Q: What does ωB97M-V/SMD//B3LYP-D4 with 12 explicit outer waters give for aqueous [TeF(OH)3(H2O)] (square pyramidal, singlet)?
A: The total intrinsic atomic orbital (IAO) charge on the outer waters is 0.00 e.

Task: estimate the ωB97M-V/SMD//B3LYP-D4 with 12 explicit outer waters result for the water-solvated [Mn(HO2)2(H2O2)(OH)(H2O)2] complex (octahedral, quintet, ligand bound by 2 O and 1 OH, protonated at O ×3 and coordinated O; ligand, in any protonation state: peroxide).
Answer: total intrinsic atomic orbital (IAO) charge on the outer waters 0.05 e

Task: estimate the ωB97M-V/SMD//B3LYP-D4 with 12 explicit outer waters result for [Hf(HO2)(OH)(H2O)5]2+ in water (dodecahedral, singlet, ligand bound by 1 O and 1 OH, protonated at coordinated O; ligand, in any protonation state: peroxide).
Answer: total intrinsic atomic orbital (IAO) charge on the outer waters 0.67 e

Q: What does ωB97M-V/SMD//B3LYP-D4 with 12 explicit outer waters give for aqueous [Au(C5H7O2)(H2O)3]²⁺ (square planar, singlet, ligand bound by 1 C; ligand, in any protonation state: acetylacetonate)?
A: The total intrinsic atomic orbital (IAO) charge on the outer waters is 0.59 e.

Q: What does ωB97M-V/SMD//B3LYP-D4 with 12 explicit outer waters give for [In(C2H8N2)(OH)(H2O)3]2+ in water (octahedral, singlet, ligand bound by 2 amine N; ligand, in any protonation state: ethylenediamine)?
A: The total intrinsic atomic orbital (IAO) charge on the outer waters is 0.36 e.

Task: estimate the ωB97M-V/SMD//B3LYP-D4 with 12 explicit outer waters result for MoOF(OH)3⁻ (aq) (square pyramidal, doublet).
Answer: total intrinsic atomic orbital (IAO) charge on the outer waters -0.24 e

Q: What does ωB97M-V/SMD//B3LYP-D4 with 12 explicit outer waters give for NbOF3(OH)(H2O)⁻ (aq) (octahedral, spin multiplicity 1)?
A: The total intrinsic atomic orbital (IAO) charge on the outer waters is -0.12 e.

Task: estimate the ωB97M-V/SMD//B3LYP-D4 with 12 explicit outer waters result for [Pt(C3H4N2)(OH)(H2O)2]⁺(aq) (square planar, singlet, ligand bound by 1 ring N, protonated at ring N; ligand, in any protonation state: imidazole).
Answer: total intrinsic atomic orbital (IAO) charge on the outer waters 0.27 e

Q: What does ωB97M-V/SMD//B3LYP-D4 with 12 explicit outer waters give for [Pb(HO2)(H2O)5]⁺(aq) (pentagonal pyramidal, singlet, ligand bound by 1 O, protonated at O; ligand, in any protonation state: peroxide)?
A: The total intrinsic atomic orbital (IAO) charge on the outer waters is 0.17 e.

Q: What does ωB97M-V/SMD//B3LYP-D4 with 12 explicit outer waters give for aqueous [CrF2(OH)2(H2O)2]⁻ (octahedral, quartet)?
A: The total intrinsic atomic orbital (IAO) charge on the outer waters is -0.27 e.

Q: What does ωB97M-V/SMD//B3LYP-D4 with 12 explicit outer waters give for Hf(C2H3O2)(OH)4(H2O)⁻ (aq) (octahedral, singlet, ligand bound by 1 carboxyl O; ligand, in any protonation state: acetate)?
A: The total intrinsic atomic orbital (IAO) charge on the outer waters is -0.38 e.

Q: What does ωB97M-V/SMD//B3LYP-D4 with 12 explicit outer waters give for aqueous [Ga(C5H5N)(H2O)5]³⁺ (octahedral, singlet, ligand bound by 1 ring N; ligand, in any protonation state: pyridine)?
A: The total intrinsic atomic orbital (IAO) charge on the outer waters is 0.89 e.

Task: estimate the ωB97M-V/SMD//B3LYP-D4 with 12 explicit outer waters result for aqueous [MoCl(H2O)5]²⁺ (octahedral, quartet).
Answer: total intrinsic atomic orbital (IAO) charge on the outer waters 0.78 e

Q: What does ωB97M-V/SMD//B3LYP-D4 with 12 explicit outer waters give for [Ca(C5H7O2)(H2O)5]⁺(aq) (pentagonal bipyramidal, singlet, ligand bound by 2 carbonyl O; ligand, in any protonation state: acetylacetonate)?
A: The total intrinsic atomic orbital (IAO) charge on the outer waters is 0.25 e.

Q: What does ωB97M-V/SMD//B3LYP-D4 with 12 explicit outer waters give for [La(HO2)(OH)(H2O)6]⁺(aq) (capped square antiprismatic, singlet, ligand bound by 1 O and 1 OH, protonated at coordinated O; ligand, in any protonation state: peroxide)?
A: The total intrinsic atomic orbital (IAO) charge on the outer waters is 0.06 e.

Q: What does ωB97M-V/SMD//B3LYP-D4 with 12 explicit outer waters give for the water-solvated [Zr(NH3)(OH)4(H2O)] complex (octahedral, spin multiplicity 1)?
A: The total intrinsic atomic orbital (IAO) charge on the outer waters is -0.08 e.

Q: What does ωB97M-V/SMD//B3LYP-D4 with 12 explicit outer waters give for the water-solvated [Zr(NCS)(OH)3(H2O)2] complex (octahedral, singlet, ligand bound by 1 N; ligand, in any protonation state: thiocyanate)?
A: The total intrinsic atomic orbital (IAO) charge on the outer waters is 0.19 e.

Q: What does ωB97M-V/SMD//B3LYP-D4 with 12 explicit outer waters give for aqueous [AsCl2(OH)] (trigonal pyramidal, singlet)?
A: The total intrinsic atomic orbital (IAO) charge on the outer waters is 0.02 e.

Task: estimate the ωB97M-V/SMD//B3LYP-D4 with 12 explicit outer waters result for aqueous [Ta(NO2)(OH)4(H2O)] (octahedral, singlet, ligand bound by 1 O; ligand, in any protonation state: nitrite).
Answer: total intrinsic atomic orbital (IAO) charge on the outer waters 0.26 e

Q: What does ωB97M-V/SMD//B3LYP-D4 with 12 explicit outer waters give for [Cu(C3H4N2)(H2O)4]2+ in water (square pyramidal, doublet, ligand bound by 1 ring N, protonated at ring N; ligand, in any protonation state: imidazole)?
A: The total intrinsic atomic orbital (IAO) charge on the outer waters is 0.58 e.

Q: What does ωB97M-V/SMD//B3LYP-D4 with 12 explicit outer waters give for [Ni(C2H3N)(H2O)5]2+ in water (octahedral, triplet, ligand bound by 1 N; ligand, in any protonation state: acetonitrile)?
A: The total intrinsic atomic orbital (IAO) charge on the outer waters is 0.59 e.

Q: What does ωB97M-V/SMD//B3LYP-D4 with 12 explicit outer waters give for NiF3(H2O)3⁻ (aq) (octahedral, spin multiplicity 3)?
A: The total intrinsic atomic orbital (IAO) charge on the outer waters is -0.26 e.

Task: estimate the ωB97M-V/SMD//B3LYP-D4 with 12 explicit outer waters result for [Ru(C6H4N3)(H2O)5]⁺(aq) (octahedral, singlet, ligand bound by 1 ring N; ligand, in any protonation state: benzotriazole).
Answer: total intrinsic atomic orbital (IAO) charge on the outer waters 0.27 e

Task: estimate the ωB97M-V/SMD//B3LYP-D4 with 12 explicit outer waters result for aqueous [Fe(C2O4)3]³⁻ (octahedral, sextet, ligand bound by 6 carboxyl O; ligand, in any protonation state: oxalate).
Answer: total intrinsic atomic orbital (IAO) charge on the outer waters -0.65 e